Calculated properties

Compound; Symmetry; Case; Theory; Remark; Result
the aqueous cleavage of the Si-O bond of SiF3-OB(OH)3⁻ (a cluster model of borosilicate glass) by HF2⁻; -; 3 further explicit waters, etchant at 1 mol/L, associative path; LC-ωPBE-D3(BJ)/SMD//B3LYP-D4; "this method missed its lab check; continuum solvation is poor at so high a charge"; "Gibbs energy of activation at 25 °C taken as the largest increase from the reactants or any preceding minimum 41.3 kJ mol⁻¹; log10 of the reaction rate per bond in 1/s from the Eyring equation at 25 °C with 1 M etchant 5.6"
CHNH(ads) → CH(ads) + NH(ads) on NbSi₂(101̄2) with Si termination; -; -; optB88-vdW//rev-vdW-DF2; the same calculation in rev-vdW-DF2 missed its lab check; forward barrier Ea,fwd, referenced to the adsorbed reactant 0.60 eV
amorphous In-Ga-Zn oxide (In:Ga:Zn = 1:4:1); -; "O atom (bonded to 2 Ga and 1 Zn; 2.91 Å from the defect) at an O vacancy holding one H (charge -1; as H on metal; the missing O was bonded to 1 In and 2 Ga; nearest metals Ga at 1.7 Å, In at 1.8 Å, Ga at 2.3 Å, Ga at 3.2 Å and Ga at 3.3 Å)"; HSE06 on r2SCAN geometries; "such values missed their lab check; a learned potential made the glass; metals trap two of the electrons, and in HSE06 such forms are almost never as stable as charge +1; the sign means little, as η is near 1"; C_Q (e²qQ/h) of ¹⁷O -5.15 MHz
the gas-phase ligand exchange Nb(CH3O)5 + SiH2Cl2 → Nb(CH3O)4Cl + SiH2ClOCH3; -; -; PBE0-D3(BJ)//ωB97X-D3(BJ); "not checked against measurements; a lower saddle may exist"; enthalpy of the singlet transition state for step 1 of 2 relative to the separated reactants at 298 K -15.1 kJ mol⁻¹
the reaction SiH* → H* + Si* on Si-terminated HfSi(210) (axes b < c < a); -; -; RPBE//rev-vdW-DF2; not checked against measurements; surface reaction energy ΔE, each adsorbate in its own cell -0.07 eV
gaseous SiHBrI⁺; -; singlet, cation of: bromoiodosilyl radical; ωB97X-D3(BJ); -; "Hirshfeld charge on Si 0.53 e; Hirshfeld charge on H 0.02 e; Hirshfeld charge on Br 0.17 e; Hirshfeld charge on I 0.28 e"
N at a subsurface interstitial site of Si-terminated TaSi₂(101̄2); -; N: 1.0 at./nm², strongest-binding site ≤ 2.15 Å deep; r2SCAN+rVV10 on rescaled rev-vdW-DF2 geometries; the same calculation in rev-vdW-DF2 missed its lab check on pure metals; "incorporation energy of N with μ_N = E(NH₃) − 3/2 E(H₂) (gas-phase molecules, negative when exothermic) 1.35 eV; energy relative to adsorbed N 1.79 eV"
clean (1̄11) face of ZrO₂ in the monoclinic phase; -; "surface Zr atom (bonded to 6 O, and to Cl of the adsorbate; 1.0 Å below the adsorbate-free surface's top heavy atom; one of 2 alike) beside intact adsorbed MoO2Cl2, θ = 0.75 nm⁻²"; PBEsol ΔSCF on r2SCAN+rVV10 geometries; "its lab check passed, but had no case like this; its calibration, in a metal, may not carry over; at best metastable, as a reacted form is lower; less sure for a transition metal in a compound"; Zr 3d5/2 core-level binding energy (CLBE, from the surface's pre-adsorption vacuum level, aligned to one measured peak) 186.46 eV
a-InGaZnO₄ (cooling rate 3 K/ps); -; 96 O atoms, defect-free quenched configuration #7; LAK on r2SCAN geometries; "such values missed their lab check; a learned potential made the glass"; "mean absolute ¹⁷O quadrupolar coupling constant C_Q over all sites 3.41 MHz; magnitude of the ¹⁷O quadrupole coupling constant C_Q averaged over the 47 atoms with 3 metal nearest neighbors 4.48 MHz; magnitude of the ¹⁷O quadrupole coupling constant C_Q averaged over the 47 atoms with 4 metal nearest neighbors 2.39 MHz"
hydroxylated monoclinic HfO2(-111), with 2.3 terminal OH and 2.3 bridging OH per nm²; -; "C atom (bonded to H and 2 C; one of 4 alike) of intact adsorbed benzotriazole, coverage 0.76 per nm²"; r2SCAN ΔSCF on r2SCAN+rVV10 geometries; its lab check passed, but had no case like this; C 1s core-level binding energy (CLBE, from the surface's pre-adsorption vacuum level, aligned to one measured peak) 290.38 eV
Cu at the Σ7 (0001) twist grain boundary in hcp Ru; -; substituting for Ru, 2.26 solute atoms per nm²; LAK + Landauer transport; "the same calculation in r2SCAN missed its lab check on pure metals' clean boundaries; the solute changed the boundary's structure; may not be converged"; "solute-induced increase in specific grain boundary resistance 0.047 fΩ m²; RA product 0.680 fΩ m²; mean electron reflection probability 53.5 %; Landauer conductance per unit cross-sectional area 0.7872 ×10¹⁵ S/m²"
reaction Ni(CH2CHCH2)2(g) + SiH3CH3(g) → NiSi(s) + 7/2 C2H2(g) + 9/2 H2(g); -; -; rev-vdW-DF2; this method missed its lab check, putting depositions too far uphill; "electronic contribution to the reaction energy 7.00 eV; reaction Gibbs energy at 200 °C with all gaseous species at partial pressures of 1 bar 2.34 eV; reaction Gibbs energy at 300 °C with all gaseous species at partial pressures of 1 bar 1.55 eV; reaction Gibbs energy at 400 °C with all gaseous species at partial pressures of 1 bar 0.74 eV"
free-standing (210) slab of antipolar orthorhombic (Pbca) Hf₀.₅Zr₀.₅O₂ with 5 cation layers; -; Miller indices referred to a 10.0 × 5.2 × 5.1 Å cell, alternating Hf and Zr planes, clean surface; r2SCAN+rVV10; not checked against measurements; "cation layer 1–2 spacing (numbering from the higher-E_vac side) 1.850 Å; cation layer 2–3 spacing (numbering from the higher-E_vac side) 1.619 Å; cation layer 3–4 spacing (numbering from the higher-E_vac side) 2.181 Å; cation layer 4–5 spacing (numbering from the higher-E_vac side) 1.311 Å"
C₂H₄ adsorbed on Ir(211); -; simulation cell of 1.09 nm² in the surface plane; optB88-vdW//rev-vdW-DF2; a forced packing, past saturation; "average adsorption energy per adsorbate at a coverage of 7.3 nm⁻² (negative if bound) -0.94 eV; average adsorption energy per adsorbate at a coverage of 8.2 nm⁻² (negative if bound) -0.45 eV"
gas-phase reaction Ni(CO)3(NCMe) → Ni(CO)2(NCMe) + CO; -; NCMe: acetonitrile; CCSD(T)//PBE0-D3(BJ); -; bond strength as the dissociation enthalpy at T = 298 K 119.1 kJ mol⁻¹
gas-phase reaction Ti(NMe2)3(OiPr) → TiH(NMe2)3 + Me2CO; -; -; ωB97M-V//PBE0-D3(BJ); not checked against measurements; "reaction enthalpy at 298 K 205.6 kJ mol⁻¹; ΔG (298 K, 1 bar) 155 kJ mol⁻¹; ΔG (500 K, 1 bar) 118 kJ mol⁻¹; ΔG (700 K, 1 bar) 81 kJ mol⁻¹"
the gas-phase reaction Co(guan)3 → Co(guan)2 + guan; -; guan: N,N'-diisopropyl-2-dimethylamidoguanidinato; a collision-limit estimate on ωB97M-V//PBE0-D3(BJ); "not checked against measurements; the functionals disagree widely; a ground state's spin is unsure"; "maximum possible log10 k∞ at 200 °C, k∞ in s⁻¹ 8.9; maximum possible log10 k∞ at 300 °C, k∞ in s⁻¹ 11.5"
fragmentation of gaseous HfCl₃(OAc) into HfCl₃ and OAc⁻ upon electron capture; -; -; B2GP-PLYP-D3(BJ)//ωB97X-D3(BJ); not checked against measurements; thermodynamic threshold (T = 0 K) 2.58 eV
polar orthorhombic HfO₂ (space group Pca2_1) with 3.12% of the cations replaced by V and 1.56% of the anions replaced by N; -; 0 GPa, one Hf₃₁VO₆₃N quasirandom supercell, lowest of the unconstrained ferroelectric switching paths found, 32 formula units; DFT (LDA); not checked against measurements; ferroelectric switching energy barrier 57.1 meV per formula unit
isolated Se⁰–In⁰ atom pair; -; lowest state found, referenced to the free atoms; scalar-relativistic LDA; not checked against measurements; "pair potential V(r) at r = 0.3 Å 10007.4 eV; pair potential V(r) at r = 0.35 Å 6756.2 eV; pair potential V(r) at r = 0.45 Å 3374.3 eV; pair potential V(r) at r = 0.5 Å 2416.4 eV; pair potential V(r) at r = 0.6 Å 1346.4 eV; pair potential V(r) at r = 0.7 Å 806.0 eV"
gallium(III) nitride (GaN); -; Nᵢ center, total magnetic moment 1 μB for q = +2 and 2 μB for q = +1; hybrid DFT (HSE06); such barriers missed their lab check, and real ones can be far lower; "electron capture barrier Eb (classical, CCD, initial charge state q = +2) 0.62 eV; Marcus electron-capture barrier, q = +2 0.91 eV; classical hole trapping barrier from configuration-coordinate potential energy curves, defect charge +1 before capture 0.10 eV; Marcus-theory energy barrier to hole capture, initial charge +1 0.10 eV"
Ruddlesden-Popper form of Sr₄Ti₃O₁₀; -; (001) film at -1% biaxial strain, space group Cmce, the ideal Ruddlesden-Popper cell's axes a ≤ b; DFT (LDA); "the same calculation in r2SCAN+rVV10 missed its lab check; r2SCAN+rVV10 missed a lab check of how strain shifts anatase's soft mode"; "soft-mode frequency along the a axis 135 cm^-1; frequency of the soft mode polarized along b 135 cm^-1; ω_soft (E ∥ c) 194 cm^-1; soft-mode dielectric strength normalised to the sum over all polar phonons (E ∥ a) 0.13; ratio of the soft-mode dielectric strength to the ionic permittivity along b 0.13; soft-mode fraction of the ionic dielectric constant along c 0.30"
carbon (C); Fd3̄m, No. 227; Naᵢ center, +1 charge state, 1 × 10²⁰ defects per cm³, excluding phonon scattering by free carriers; PBEsol (partly with r2SCAN force constants) + T-matrix and Boltzmann transport; "the same calculation in r2SCAN missed its lab check on dopants that give free carriers; from a small supercell, whose images affect the defect strongly"; "average phonon-defect scattering rate at 4 THz 1.3 ns⁻¹; average phonon-defect scattering rate at 6 THz 9.1 ns⁻¹; average phonon-defect scattering rate at 8 THz 52 ns⁻¹; average phonon-defect scattering rate at 12 THz 360 ns⁻¹; average phonon-defect scattering rate at 16 THz 160 ns⁻¹; average phonon-defect scattering rate at 24 THz 260 ns⁻¹"
gaseous BH(OH2); -; name: aquahydridoboron; binary-encounter-Bethe (BEB) theory on Hartree-Fock orbitals with an ωB97M-V threshold; "not checked against measurements; a structure keeps a stray imaginary mode"; "electron-impact ionisation rate coefficient for Maxwellian electrons at kT = 2 eV 9.7e-16 m³/s; electron-impact ionisation rate coefficient for Maxwellian electrons at kT = 3 eV 4.3e-15 m³/s; electron-impact ionisation rate coefficient for Maxwellian electrons at kT = 5 eV 1.7e-14 m³/s; electron-impact ionisation rate coefficient for Maxwellian electrons at kT = 10 eV 5.7e-14 m³/s"
aqueous half-reaction [TiCl(H2O)5]³⁺ + e⁻ ⇌ [TiCl(H2O)5]²⁺; -; -; PBE0-D3(BJ)/SMD//B3LYP-D4 with no outer waters and a literature proton hydration energy; "the same calculation in ωB97M-V/SMD missed its lab check; the method's mean absolute error on like measurements is 0.38 V"; E°_red (vs. SHE) 1.92 V
non-crystalline SiO₂ carrying 4.1 OH per nm² of surface; -; "C atom (in a molecule with no bond to the surface; bonded to 3 H and C; one of 3 alike) of intact adsorbed dicobalt hexacarbonyl tert-butylacetylene, θ = 0.69 nm⁻²"; PBEsol ΔSCF on r2SCAN+rVV10 geometries; "its lab check passed, but had no case like this; one small patch, and a learned potential made the glass; the surface is metastable, as it has a lower form"; C 1s core-level binding energy (CLBE, from the surface's pre-adsorption vacuum level, aligned to one measured peak) 289.28 eV
OH/NH-covered β-Si₃N₄(0001), with 6.0 OH nm⁻² and 6.0 NH nm⁻²; -; "bis(ethylcyclopentadienyl)ruthenium adsorbed on a full inhibitor layer of (dimethylamino)trimethylsilane (bound by SiMe3(NMe2) + H* → SiC3H9* + C2H7N; 2.0 per nm²), less one molecule per cell,, lateral cell area: 1.50 nm²"; transition-state theory on ωB97M-V//r2SCAN+rVV10; "not checked against measurements; the slab has a lower form; with estimated vibrations"; "molecular desorption activation energy from the local Arrhenius slope at 250 °C 1.13 eV; log10(k_des/s⁻¹) for molecular desorption at 150 °C 4.8; log10(k_des/s⁻¹) for molecular desorption at 250 °C 7.4; log10(k_des/s⁻¹) for molecular desorption at 350 °C 9.1"
indium(III) arsenide (InAs); -; Zr_In center; r2SCAN+rVV10; -; net atomic charge of Zr from Bader analysis, defect charge state +1 1.80 e
a shorted capacitor of tetragonal (P4mm) PbZr0.5Ti0.5O3 (001) between NbO2-ended SrNbO3(001) electrodes; -; 17 cation planes thick, ending in PbO, ordered alloy, cubic perovskite SrNbO3 strained to fit the film, abrupt single-domain model; r2SCAN+rVV10; "not checked against measurements; sensitive to spin; carriers spilled into the film in r2SCAN+rVV10, so barriers and fields reflect a pinned band edge, not the interface"; electric flux density at the center of the film 79.8 μC/cm2
titanium monocarbide (TiC); Fm3̄m, No. 225; Cu_Ti center, element-rich limits at μi = μi(pure element) or where a vacancy formation energy reaches zero, other compounds neglected; optB86b-vdW on r2SCAN geometries; not checked against measurements; "solution energy of Cu under Ti-rich conditions, relative to bulk Cu 5.31 eV; solution energy of Cu under C-rich conditions, relative to bulk Cu 4.45 eV"
hydrogenated a-SiCN containing 39 atom % H (Si₃₆N₂₂C₂₈H₅₄ supercell); -; reaction Si-H + H2O → Si-OH + H2 of one molecule with one Si-H bond, at one 1.5 Å bond picked as typical, with the attacked Si bonded to 1 H, 1 N and 2 C, and the leaving H to 1 Si, before the molecule comes; r2SCAN+rVV10; the glass is a bond-switching model; "q_Bader(attacked Si) 2.77 e; partial charge (Bader) on the leaving H -0.67 e"
amorphous phase of In-Ga-Zn-O with 4:2:3 cation stoichiometry; -; "O atom (bonded to 1 In, 1 Ga and 2 Zn; to 1 In, 1 Ga and 1 Zn without the defect; 2.94 Å from the defect) at an O vacancy holding one H (charge -1; as H on metal; the missing O was bonded to 2 In and 2 Ga; nearest metals In at 1.5 Å, Zn at 1.7 Å, In at 2.3 Å, Ga at 2.8 Å and Ga at 3.7 Å)"; HSE06 on r2SCAN geometries; "such values missed their lab check; a learned potential made the glass; metals trap two of the electrons, and in HSE06 such forms are almost never as stable as charge +1"; C_Q (e²qQ/h) of ¹⁷O 3.49 MHz